{"formula": "(100)-oriented Rh2O3(II)-type gallium oxide surface", "case": "7.4-Å-thick slab", "xc": "HSE", "ionization potential [eV]": 7.47}
{"formula": "(101)-oriented tetragonal AuAgIn4 surface", "sg": "P4/mmm", "case": "3.8-Å-thick slab", "xc": "HSE", "remark": "doubtful: it includes the strain energy of another functional's geometry", "surface energy [J/m2]": 0.53}
{"formula": "Cu2CrS4", "sg": "P-42m", "case": "sheet, 2 layers", "xc": "r2SCAN+rVV10", "ionization potential [eV]": 5.58}
{"formula": "tetragonal CaAuF4", "sg": "I4/mcm", "case": "neutral Au vacancy defect (v_Au), 24-atom cell, μi = μi(pure element)", "xc": "r²SCAN", "remark": "doubtful", "formation energy [eV]": 0.31}